Simulation summary

crystal  system  functional  remark  reaction energy per H2O taken up by the bare film (negative if exothermic) [eV]
free-standing (001) slab of polar orthorhombic (Pca21) ZrO2 with 2 cation layers  polar axis c, with 2 H2O taken up on each face per 27 Å² cell  one-shot HSE06 on r²SCAN+rVV10 orbitals and geometries  the same calculation in r2SCAN+rVV10 missed its lab check; includes the effect of the field from its faces' net charge; it may have no barrier to the lower form; rough, as the bare film leaves this phase; only metastable  -0.947